crystal; system; functional; remark; result
gas-phase reaction SiH4 + NH3 → SiH3(NH2) + H2; -; r2SCAN-D4//PBE0-D3(BJ); "not checked against measurements; the barrier from the reactants' complex may be much higher"; enthalpy of activation at 298 K (one step, relative to separated reactants) 155.8 kJ/mol
gas-phase reaction Ta(CH3O)5 → Ta(CH3O)3(HCHO) + CH3OH; -; PBE0-D3(BJ); not checked against measurements; "reaction enthalpy at 298 K 180.1 kJ/mol; reaction entropy change, ΔSr, at 298 K and 1 bar 160 J/(mol K)"
hydroxylated rutile SnO2(110), with 4.7 terminal OH and 4.7 bridging OH per nm², after replacing 0.8 OH per nm² by F; reaction OH(surface) + HF(g) → F(surface) + H2O(g), 1.29 nm² slab cell; HSE06//r2SCAN+rVV10; "not checked against measurements; sensitive to the slab's thickness"; mean energy change of the reaction on going from zero to this coverage -0.25 eV
an isolated pair of neutral K and Mn atoms; lowest electronic state found, spin-unrestricted; scalar-relativistic r2SCAN; -; "mean-square total spin ⟨S²⟩ at a distance of 3 Å 6.66; mean-square total spin ⟨S²⟩ at a distance of 3.25 Å 12.03"